Computed values

SiO2(101) (α-cristobalite, 4.9 single silanols/nm²), band of the O-H stretch of hydrogen-bonded OH bonded to Si (the lower in wavenumber of 2 such; one mode per cell) at the reacting site after the step O-H* + SiMe3(NEt2) → O-SiMe2(NEt2)* + CH4, cell area 1.6 nm² | rev-vdW-DF2 (remark: not checked against measurements; the product may have lower forms) | infrared intensity (per cell, field normal to the surface): 1200 km/mol